Calculated properties

compound, symmetry, system, functional, remark, result
the gas-phase dissociative ionization e⁻ + AsH2(NHMe) → AsH(NHMe) + H⁺ + 2 e⁻, -, -, PBE0-D3(BJ)//ωB97X-D3(BJ), not checked against measurements, thermochemical threshold at 0 K 16.42 eV
wurtzite Al0.67Sc0.33N(0001) film sandwiched between two Mo(110) electrodes under short-circuit boundary conditions, -, "8 cation planes thick, ordered alloy with zigzag chains of the rarer cation, bcc Mo strained to fit the film, abrupt single-domain model, with 2/3 N added for each outermost cation at its top interface, polarized toward the top interface", TASK on r2SCAN+rVV10 geometries, not checked against measurements, top-contact Schottky barrier for electrons minus that of the stoichiometric contact 0.23 eV
"adsorbed H2 on alpha-quartz SiO2(0001), 9.7 geminal SiOH/nm²", -, "non-dissociative adsorption, θ = 0.70 nm⁻²", r2SCAN+rVV10, this method missed its lab check, adsorption energy (negative if bound) -0.07 eV
HF-mediated Si–O bond scission in the SiO2 model cluster SiF3-OSi(OH)F2 in water, -, "1 M etchant, 3 more waters treated explicitly, associative channel", LC-ωPBE-D3(BJ)/SMD//B3LYP-D4, this method missed its lab check, "ΔG(TS4) vs. separated reactants (Si-O breaks, H transfer, 25 °C) 9.8 kJ mol⁻¹; G(product complex) − G(separated reactants) at 25 °C 6.0 kJ mol⁻¹"
wurtzite AlN with 37.5% Sc on the cation sublattice, -, "no applied stress, one SQS realization with cell contents Al30Sc18N48", r2SCAN+rVV10, -, Bader charge of Al (average) 2.49 e; Bader charge of Sc (average) 1.88 e; Bader charge of N (average) -2.26 e
the aqueous cleavage of the Ge-Si bond of GeH(SiH3)F-SiH3 (a cluster model of SiGe) by HF, -, "3 further explicit waters, etchant at 1 mol/L, associative path", ωB97M-V/C-PCM//B3LYP-D4, this method missed its lab check, "ΔG_RC relative to isolated reactants (T = 25 °C) 22.4 kJ mol⁻¹; relative Gibbs energy of the intermediate adduct (25 °C, separated reactants taken as zero) 51.3 kJ mol⁻¹; free energy of the second transition state (Ge–Si bond breaking and hydrogen transfer) with respect to the isolated reactants at 25 °C 165.1 kJ mol⁻¹; G(product complex) − G(separated reactants) at 25 °C -6.3 kJ mol⁻¹"
gallium nitride, -, "B–vacancy defect pair (BGa–VGa), charge -3, C1 symmetry, local vibrational mode: the 3rd highest of 6 found about its light atoms, in a phonon gap", PBEsol at r2SCAN's lattice, "its lab check passed, but had no case like this; the defect has a further local mode, which wasn't calculated; further local modes may be missing", harmonic wavenumber ν̃ 511 cm⁻¹
anatase titanium dioxide, -, "Bi substituting for Ti (BiTi), most stable configuration of each charge state", HSE06, not checked against measurements, "ΔE_f (q = +1, E_F = E_VBM) at a hydrostatic volume change ΔV/V_0 = -1.5% 228 meV; change in defect formation energy at -2% biaxial strain in the (001) plane for charge state +1, with the Fermi level at the VBM 175 meV; ΔE_f (q = +1, E_F = E_VBM) at -1% strain under uniaxial stress along [100] 35 meV"
Si0.5Ge0.5(100)-(2×1):H with one H per dimer atom, -, "Cl atom (bonded to Hf; one of 4 alike) of intact adsorbed HfCl4, adsorbed at a surface density of 0.82 × 10¹⁴ per cm²", r2SCAN+rVV10, one random arrangement of the alloy, d_Cl-Hf 2.31 Å; z coordinate relative to the highest non-hydrogen atom of the slab without adsorbate 4.2 Å
interstitial-type H defect near the boundary of non-crystalline Al2O3 on non-crystalline In3GaZn2O8, -, "on the a-Al2O3 side, 0.2 Å from interface 2, bonds: 1 O at charge +1, 1 Ga at charge -1, Fermi level at the valence band maximum of a-In3GaZn2O8, chemical potential from H2 molecules", HSE06, one site in one model; not checked against measurements, formation energy for a defect charge of +1 -2.94 eV; formation energy for a defect charge of -1 3.77 eV
sapphire (alumina), -, "O vacancy, defect charge q = 0, n_def = 1 × 10^20 cm^-3, orientation-averaged", PBEsol (partly with r2SCAN force constants) + T-matrix and Boltzmann transport, the same calculation in r2SCAN missed its lab check; a lower structure may have been missed; this charge state may not be the stable one, phonon thermal conductivity k_ph at 300 K for a Casimir length of 20 nm 11.7 W/m·K; phonon thermal conductivity k_ph at 300 K for a Casimir length of 100 nm 18.9 W/m·K; phonon thermal conductivity k_ph at 300 K for a Casimir length of 1000 nm 27.7 W/m·K
disilicon dinitride oxide, Cmc2_1, "C–vacancy defect pair (CN–VO), charge 0, spin 1/2, about C1 symmetry, nucleus: N with 3 Si at 1.72 to 1.73 Å, 2.8 Å from the atom with the most spin", HSE06, -, smallest-magnitude principal value of the ¹⁴N hyperfine tensor 5.94 MHz; intermediate-magnitude principal value of the ¹⁴N hyperfine tensor 5.98 MHz; principal ¹⁴N hyperfine coupling constant of largest magnitude 11.6 MHz; core-polarization contribution to the ¹⁴N isotropic hyperfine coupling constant -1.64 MHz